Calculated properties

formula	system	method	remark	result
the gas-phase reaction Hf(NMe2)4 + H2S → Hf(NMe2)3(SH) + HNMe2	-	transition-state theory on CCSD(T)//PBE0-D3(BJ)	not checked against measurements; the reactants first form a complex; the barrier from the reactants' complex may be much higher	log10(k′/s⁻¹), with k′ the pseudo-first-order rate constant at 100 Pa co-reactant and 200 °C 1.8; log10(k′/s⁻¹), with k′ the pseudo-first-order rate constant at 100 Pa co-reactant and 300 °C 1.8; log10(k′/s⁻¹), with k′ the pseudo-first-order rate constant at 100 Pa co-reactant and 400 °C 1.9
TiN(100) (clean surface)	MoOCl4 adsorbed on a full inhibitor layer of pyridine (bound by pyridine → C5H4N* + ½ H2; 4.5 per nm²), surface cell area 1.78 nm²	transition-state theory on optB88-vdW//r2SCAN+rVV10	not checked against measurements; each molecule is taken to wait as the bound ion; the adsorbed precursor is ionized, so this holds only at about one per cell; with estimated vibrations	kB T² d ln k_des/dT for molecular desorption at 400 °C 2.41 eV; log10(k_des/s⁻¹) for molecular desorption at 250 °C -6.6; log10(k_des/s⁻¹) for molecular desorption at 400 °C -1.4; log10(k_des/s⁻¹) for molecular desorption at 550 °C 1.8
gas-phase reaction SiI3CH3 → SiI2CH3 + I	-	optB88-vdW//PBE0-D3(BJ)	-	enthalpy of reaction at 298 K 274.3 kJ/mol
amorphous In-Ga oxide (In:Ga = 3:1)	In atom (bonded to 5 O; to 6 O without the defect; 2.04 Å from the defect) at an O vacancy (charge 0; the missing O was bonded to 1 In and 2 Ga; nearest metals Ga at 1.6 Å, Ga at 1.9 Å, In at 2.0 Å, Ga at 3.2 Å and In at 3.2 Å)	HSE06 on r2SCAN geometries	such values missed their lab check, which had only other elements; a learned potential made the glass; the sign means little, as η is near 1	QCC C_Q for In-115 64 MHz
substitutional Ta impurity at a lattice site 4.6 Å beneath the (111) surface of Pt	-	rev-vdW-DF2	-	Ta height above the topmost atoms of the clean surface -4.54 Å; Ta displacement from the ideal lattice site 0.03 Å; nearest Ta–Pt separation 2.73 Å; AIM atomic charge q_Ta 1.72 e; maximum host-atom displacement 0.04 Å
Co native oxide surface model: wurtzite CoO(0001), 5.7 OH/nm², all bridging	tetrakis(dimethylamido)hafnium adsorbed on a full inhibitor layer of acetylacetone (enol) (bound by Hacac + OH* → C5H7O2* + H2O; 2.8 per nm²), surface cell area 1.40 nm²	rev-vdW-DF2//r2SCAN+rVV10	not checked against measurements; this method nearly closes the oxide's gap	molecular adsorption energy (negative if bound) -0.63 eV
gas-phase dissociative ionization e⁻ + ZnMe(NCO) → ZnMe + NCO⁺ + 2 e⁻	-	r2SCAN-D4//ωB97X-D3(BJ)	not checked against measurements	thermochemical reaction threshold ΔE(0 K) 16.20 eV
Ru(EtCp)(dmpd) adsorbed on Ru(10-15)	dmpd: 2,4-dimethylpentadienyl	RPBE//rev-vdW-DF2	the same calculation in rev-vdW-DF2 missed its lab check	energy of adsorption (negative = exothermic) -1.54 eV; reaction energy of formation from solid ruthenium, gaseous CH4 and gaseous H2 14.60 eV